DFT results

With r²SCAN, we obtain for ZrPt3 on Ge(001) an interfacial energy of 0.63 J/m².
With r²SCAN, we obtain for 4H-SiC with a Si0.6Zr0.4O1.22N0.52 overlayer (remark: a learned potential made the glass) a density of the dielectric of 3.607 g/cm³ and a gate dielectric optical permittivity ε_opt of 3.615.
Calculations on Nb(110) on Al-ended Ti2AlN(0001) (211 MAX structure) with r2SCAN+rVV10 (remark: this method failed its lab check) yield an ideal work of separation (W_sep) of 3.81 J/m², an adhesion work (no more than twice the surface energy of the metal) of 3.81 J/m² and a contact angle θ of 57 degrees.
With r2SCAN+rVV10 with HSE06 band edges, we obtain for NbSi2(10-10) on In2Si2O7(010) (remark: this method failed a lab check: a barrier's change between two metals on one substrate) an n-type Schottky barrier height of 0.59 eV and a p-type Schottky barrier height of 4.19 eV.